formula & space group & case & method & E$_{surf}$ [J m-2] \\
\hline
CdGa2O4 & Pnma & (111) surface & DFT (r2SCAN) & 1.49 \\
yttrium magnesium oxide Y$_{4}$Mg$_{3}$O$_{9}$ & R32 & (10-17) slab & DFT (r2SCAN) & 1.04 \\
ilmenite-type ZnTiO$_{3}$(0001) slab & R-3 & - & r2SCAN+rVV10 & 0.95 \\
titanium iridium germanide TiIrGe & Pnma & (112) slab & DFT (r2SCAN) & 1.67 \\